We ran r²SCAN+U on xanthiosite (nickel(II) arsenate) (No. 14) and found that its density is 5.35 g/cm³ and its energy above competing phases is -23 meV/atom. In experiments on it, the density is 5.2 g/cm³ (xanthiosite). When orthorhombic Sc3BiS6 (No. 43) is calculated with r²SCAN+rVV10, the density is 3.94 g/cm³, the energy above competing phases is 40 meV/atom and the cohesive energy is 5.10 eV/atom. We ran r2SCAN meta-GGA on tetragonal ZnCdS2 (No. 115) and found that its density is 4.50 g/cm³, its energy above competing phases is 20 meV/atom and its cohesive energy is 2.99 eV/atom. When Nb2Te2Se (P21/m) is calculated with r2SCAN meta-GGA, the density is 7.30 g/cm³, the energy above competing phases is 21 meV/atom, the cohesive energy is 4.68 eV/atom and the states at Fermi level is 0.47 per eV per atom. We ran r2SCAN meta-GGA on YCu2Si2 (I4/mmm) and found that its density is 5.81 g/cm³, its energy above competing phases is -100 meV/atom, its cohesive energy is 4.88 eV/atom and its states at Fermi level is 0.23 per eV per atom. We ran r2SCAN meta-GGA on kagome-staircase nickel orthovanadate and found that its density is 4.93 g/cm³, its energy above competing phases is -24 meV/atom and its cohesive energy is 5.51 eV/atom. Experimentally, it has a density of 4.86 g/cm³ (powder, X-ray density, X-ray and neutron diffraction). When half-Heusler GaLiSi is calculated with r2SCAN meta-GGA, the density is 3.52 g/cm³, the energy above competing phases is 46 meV/atom and the cohesive energy is 3.24 eV/atom. We ran r²SCAN+rVV10 on hexagonal BeSc6Te2 (No. 189) and found that its density is 4.57 g/cm³, its energy above competing phases is 7 meV/atom, its cohesive energy is 4.45 eV/atom and its states at Fermi level is 0.85 per eV per atom. We ran r2SCAN meta-GGA on rhombohedral Cu4YP2 (No. 166) and found that its density is 6.73 g/cm³, its energy above competing phases is 42 meV/atom, its cohesive energy is 4.34 eV/atom and its states at Fermi level is 0.15 per eV per atom. We ran r2SCAN meta-GGA on monoclinic Os2La3O10 (No. 12) and found that its density is 8.04 g/cm³, its energy above competing phases is -32 meV/atom and its cohesive energy is 6.30 eV/atom. We ran r2SCAN meta-GGA on Sc2SbS (P63/mmc) and found that its density is 4.75 g/cm³, its energy above competing phases is 50 meV/atom, its cohesive energy is 4.97 eV/atom and its states at Fermi level is 0.57 per eV per atom. When hexagonal Al5Ca (No. 191) is calculated with r2SCAN meta-GGA, the density is 2.46 g/cm³, the energy above competing phases is 41 meV/atom, the cohesive energy is 3.48 eV/atom and the states at Fermi level is 0.36 per eV per atom. When trigonal Cd3Te2S (No. 156) is calculated with r²SCAN+rVV10, the density is 5.54 g/cm³, the energy above competing phases is 45 meV/atom and the cohesive energy is 2.57 eV/atom. We ran r2SCAN meta-GGA on orthorhombic HgMg2S3 (No. 36) and found that its density is 4.03 g/cm³, its energy above competing phases is 31 meV/atom and its cohesive energy is 3.29 eV/atom. We ran DFT (PBEsol) on monoclinic aluminium tantalate (No. 12) and found that its density is 6.39 g/cm³ and its energy above competing phases is -21 meV/atom. As measured, AlTaO4 (alumotantite, Pbcn) has a density of 7.47 g/cm³. We ran r2SCAN meta-GGA on orthorhombic ZrY2O5 (No. 62) and found that its density is 6.15 g/cm³, its energy above competing phases is 30 meV/atom and its cohesive energy is 7.34 eV/atom.